First-principles data

At the SevenNet-0 (machine-learned potential) level, ordered Sn0.5Si1.5GeC (space group Pm, monoclinic) (ε_biax = +0.8% in the (010) plane) shows a strain energy Es of 1.124 meV atom⁻¹ and a ⟨σ∥⟩ (tension positive) of 1.349 GPa.

According to RPBE, Cd2Zn2S3Se (space group Pm) has a calculated E_gap of 1.14 eV.

According to PBE, Ba2TiSnO6 (space group P4/mmm, tetragonal) (ε_biax = -3% in the (001) plane) has a strain component in the direction normal to (001) of 2.333 %.

According to PBEsol, ordered ZnS0.25Se0.375Te0.375 (space group Pm, monoclinic) has a calculated lowest direct band-gap energy E_dir of 0.788 eV.

At the GW (G₀W₀@PBE) level, NaYF4 (space group R-3m) (+1% uniaxial strain along [0001]) shows a calculated lowest direct band-gap energy E_dir of 10.15 eV.

According to CHGNet 0.3.0 (machine-learned potential), W3O8 (space group Cmmm) (-1.5% biaxial strain in the (001) plane) has a strain energy Es of 10.43 meV atom⁻¹ and a ⟨σ∥⟩ (tension positive) of -9.714 GPa.

According to r2SCAN, antiperovskite Sr3SnO (space group Pm-3m, cubic) has a bulk modulus K of 49 GPa.

At the PBEsol level, LaTiSi2 (space group Pmn21, orthorhombic) (ε_biax = +0.5% in the (001) plane) shows a calculated E_gap of 0.00 eV.

At the PET-OMat-S (machine-learned potential) level, SrNaIn2 (space group Fm-3m, cubic) shows a lowest Γ-point phonon frequency excluding acoustic modes (imaginary reported as negative) of 56.12 cm^-1.

At the PBEsol level, Sb4N5 (space group I4/m, tetragonal) (remark: doubtful) shows an avg. NN distance rNN of 2.151 Å.

According to PBEsol, Ga3PSb2 (space group I-4m2) (on the lattice of Ga3AsSb2) has a C44 of 41.99 GPa.

According to PBEsol, β-quartz SiO2 ((10-10)-plane biaxial strain: +3%, cell clamped out of plane) has an avg. NN distance rNN of 1.640 Å, a d_min(O–first shell) of 1.638 Å and a largest O–ligand distance in the first coordination shell of 1.645 Å.

According to PBE, TiNbO4 (space group R-3m, rhombohedral) has a total magnetic moment per atom of 0.17 μB/atom.

At the PBE level, ordered In0.5Ga0.5N (space group Pna21, orthorhombic) shows a formation energy from the elements of -0.15 eV per atom.

At the PBEsol level, NiPt (space group R-3m, rhombohedral) (+1.2% [0001] uniaxial strain) shows an average volume per atom of 13.1 A^3/atom.

At the PET-MAD-S 1.6 (machine-learned potential) level, ordered ZnSe0.5S0.25Te0.25 (space group Pm, monoclinic) (ε_biax = -1.5% in the (010) plane) shows an average volume per atom of 22.9 A^3/atom.

At the MACE-MPA-0 (machine-learned potential) level, ScGaSi2O7 (space group C2, monoclinic) shows a shear modulus (VRH average) of 67.87 GPa, a VRH-averaged elastic modulus E of 177.3 GPa, a Voigt-Reuss-Hill Poisson ratio ν_VRH of 0.306, a speed of sound (longitudinal, polycrystalline) of 7.984 km s⁻¹, a S-wave velocity of the polycrystalline material of 4.221 km s⁻¹ and a Debye temperature from elastic wave velocities of 627.7 K.

At the r2SCAN level, Ta4MoS8 (space group P-3m1, trigonal) shows a DOS within ~0.4 eV of EF of 0.463 states/eV per atom.

At the MACE-MPA-0 (machine-learned potential) level, ordered CrSe0.5Te0.5 (space group Amm2, orthorhombic) (ε_biax = -1.5% in the (100) plane) shows an average volume per atom of 21.0 A^3/atom.

At the SevenNet-l3i5 (machine-learned potential) level, ordered KCl0.2Br0.8 (space group I4/mmm, tetragonal) shows a bulk modulus K of 14 GPa.

At the PBEsol level, VCoSi (space group F-43m, cubic) shows a lowest Γ-point phonon frequency excluding acoustic modes (imaginary reported as negative) of 308.5 cm^-1.

At the PBE+D3(BJ) level, ordered ZrS0.5Se1.5 (space group P3m1, trigonal) shows a ρ of 5.281 g/cm^3, an avg. NN distance rNN of 2.659 Å, a cell parameter a of 3.633 Å and a mean Zr-site bond distance (CN = 6) of 2.672 Å.

At the PBEsol level, SnMgGe2N4 (space group Cm, monoclinic) shows a reciprocal of the direction-averaged inverse hole effective mass of 0.807 m0.

At the PBE level, a two-dimensional crystal of ordered Hf0.5Ti0.5S3 (under an in-plane biaxial strain of -1%) shows a CBM effective mass of 0.54 m0.

At the MACE-MPA-0 (machine-learned potential) level, Ag2SnWS6 (space group R3) (remark: without LO-TO splitting) shows a highest phonon wavenumber at q = 0 (without LO–TO splitting) of 376 cm^-1.

At the MACE-MPA-0 (machine-learned potential) level, Mo3Fe3Al2 (space group R-3m, rhombohedral) shows a bulk modulus K of 184 GPa.

At the TPSS level, Al4Zr2C5 (space group R-3m) (+1.5% biaxial strain in the (0001) plane) shows a calculated E_gap of 0.00 eV.

At the LDA level, ordered Sn0.5Ge0.5Se2 (space group P2/m, monoclinic) (remark: doubtful) shows a DOS within ~0.2 eV of EF of 0.190 states/eV per atom.

At the PBE level, VZr (space group Pm-3m) (remark: not the ground state) shows a total magnetic moment per atom of 1.06 μB/atom.

At the PBEsol level, Pt3Pd5 (space group Cmm2, orthorhombic) ((001)-plane biaxial strain: +2%, cell clamped out of plane) shows an avg. NN distance rNN of 2.738 Å, a d_min(Pd–first shell) of 2.732 Å and a largest Pd–ligand distance in the first coordination shell of 2.802 Å.

At the PET-OMAD-S+D3(BJ) (machine-learned potential) level, NaSH (space group P4/nmm, tetragonal) shows an average volume per atom of 16.9 A^3/atom.

At the SevenNet-0 (machine-learned potential) level, LaBrCl2 (space group Pm) (-1.5% uniaxial strain along [100]) shows a strain energy Es of 0.539 meV atom⁻¹ and an applied uniaxial stress (σ > 0 for tension) of -0.398 GPa.